DFT results

According to revPBE, Pd (palladium) has a spin moment of Pd of 0.28 μB.